{"compound": "ordered Mg0.5Cd0.25Zn0.25O", "space_group": "P3m1, No. 156", "system": "Cl atom occupying an O lattice site (next to 1 Mg and 3 Zn), x_Cl = 6.25%", "method": "DFT (PBEsol)", "lattice constant a [Å]": 3.355, "unit-cell parameter c [Å]": 11.00, "avg. dopant–NN distance (4 neighbors) [Å]": 2.381, "relative variation of the volume per atom [%]": 4.312}
{"compound": "BGaP2(11-20) slab", "space_group": "P3m1, No. 156", "system": "film thickness 7.0 Å", "method": "HSE06@PBE", "calculated electronic band gap [eV]": 1.68}
{"compound": "GeSiW(110) slab", "space_group": "I4mm, No. 107", "system": "film thickness 4.6 Å", "method": "rev-vdW-DF2", "density of electronic states g(E) within roughly 0.2 eV on either side of the Fermi level [states/eV per atom]": 0.873}
{"compound": "ordered PbZr0.5Ti0.5O3", "space_group": "Fm-3m, No. 225", "method": "DFT (PBEsol)", "density [g/cm^3]": 8.251, "mean nearest-neighbour distance [Å]": 2.144, "lattice constant a [Å]": 8.056, "average nearest-neighbor distance around Pb (CN = 12) [Å]": 2.849}
{"compound": "ordered Mg0.25Cd0.25Zn0.5O", "space_group": "Pm, No. 6", "system": "neutral Cd vacancy, simulation box of 32 atoms", "method": "DFT-LDA", "calculated widest gap in the density of states around E_F [eV]": 1.071, "calculated energy separation between the highest filled and lowest empty states [eV]": 0.000}
{"compound": "CuGaO8W2", "space_group": "P2, No. 3", "system": "N atom occupying an O lattice site (site 3 of 4), x_N = 3.12%", "method": "PBE0", "remark": "doubtful", "calculated widest gap in the density of states around E_F [eV]": 1.378}
{"compound": "Al3Ni2Ru", "space_group": "Cmmm, No. 65", "method": "PET-OMat-S (machine-learned potential)", "ΔH_f [eV atom⁻¹]": -0.68}
{"compound": "ordered Mg0.5Cd0.5Cl2", "space_group": "C2/m, No. 12", "system": "nanosheet, layer count 1", "method": "PET-OMAD-S+D3(BJ) (machine-learned potential)", "cleavage energy [J/m^2]": 0.28}